Formula  Space group  Method  Modulus of rigidity (G) [GPa]  Young's modulus [GPa]
half-Heusler HfNiSi  -  r²SCAN  97  244
LiPtSbS$_3$  No. 19  r2SCAN+rVV10  17  44
HgGa$_4$As$_4$Te  No. 1  r2SCAN+rVV10  36  91
KAu$_3$SnSi$_2$Te$_6$  No. 149  r2SCAN+rVV10  12  32